Calculated properties

Q: What does r2SCAN ΔSCF on r2SCAN+rVV10 geometries give for an O atom (in C9H17N2O3Zr; bonded to H and O; donating an H bond to O) of the adsorbed product of the step O-Zr(C5H5)(NMe2)2* + O3 → O-Zr(C5H5)(NMe2)(NMeCH2-OOOH)* (earlier: ZrCp(NMe2)3 binds at O-H and loses NMe2 as HNMe2) on α-cristobalite SiO2(101) with 4.9 single silanols per nm² (coverage 0.61 per nm²) (remark: its lab check passed, but had no case like this; the product may have lower forms)?
A: The initial-state part of the O 1s shift (relative to the substrate's own line) is 1.37 eV.